Computed values

formula	symmetry	method	spin moment at the W site [μB]
monoclinic tungsten dioxide	-	r²SCAN+D3	0.00
Magnéli phase W10O29	-	revPBE	0.00
monoclinic violet tungsten oxide	-	r²SCAN+D4	0.00
tungsten tetrachloride	#12	LAK	0.60
tungsten ditelluride	#31	r²SCAN+D4	0.00